Calculations on PbS (P2₁/m) with DFT-r2SCAN yield an enthalpy of formation of -0.56 eV per atom. Measurements on PbS (rocksalt, Fm-3m) find a formation enthalpy of -98.3 kJ/mol (300 K).

Calculations on Mn₃Sb₂ (P4₂/mcm) with r2SCAN+rVV10 yield a cell volume per atom of 24.4 Å3/atom.